Crystal; Space group; System; Theory; Calculated direct gap E_g,dir [eV]; experiment
trigonal barium strontium niobium oxide (Ba₃SrNb₂O₉); #164; +3% uniaxial strain along [11-20]; evGW0@r²SCAN; 4.812; -
orthorhombic Ga₅Sb₃Te₃; #25; on the lattice of Al5Sb3Te3; HSE06; 0.741; -
orthorhombic disilver selenide (Ag₂Se); #63; -; GW (G0W0 from r²SCAN); 1.217; Ag2Se (P212121): band gap 0.07 eV (approximate)
tetragonal ClOP; #129; -; BLYP+D3; 1.487; -
orthorhombic tin silicide (SnSi₇); #38; +2.25% uniaxial strain along [001], other dimensions held; B3PW91; 1.495; -
monoclinic BrTeTl₃; #12; -; LDA; 0.679; -
orthorhombic rubidium potassium indium fluoride (RbKInF₅); #47; -; AM05; 4.864; -
CuBiHfS4; Imma; -; SOGGA11; 0.570; -